DFT results

With optB88-vdW//rev-vdW-DF2, we obtain for the reaction Ru(C2H5)Cp(CO)2* + H* → Ru(C2H5)(CO)2* + CpH* on Ru(0001) (remark: this method puts whole depositions too far uphill) an energy change of the surface reaction, each species adsorbed on its own of -0.62 eV.
With r²SCAN+rVV10//rev-vdW-DF2, we obtain for the reaction Mo(PhEt)* → Mo(cyclo[C(CHCH3)CHCHCHCHCH])* + H* on Mo(111) (PhEt: ethylbenzene) (remark: this method puts whole depositions too far uphill) an energy change of the surface reaction, each species adsorbed on its own of -0.28 eV.